Task: estimate the GGA-PBEsol result for NaMg32Pt16Sn15 (space group Fmm2).
Answer: volume 19.4 Å³ per atom